Calculated properties

(101)-oriented tetragonal Ag₃Cu₇ surface [P4/mmm], 8.4 Å thick by HSE06 → calculated band gap 0.00 eV
(100)-oriented monoclinic IMgSbSe₂ surface [C2/m], 6.6 Å thick by r2SCAN → calculated band gap 1.18 eV
(110)-oriented tetragonal Mo₂Nb surface [I4/mmm], 9.0 Å thick by HSE06 → calculated band gap 0.00 eV
(001)-oriented monoclinic Mo₂Ta₅ surface [C2/m], 7.2 Å thick by HSE06 → calculated band gap 0.00 eV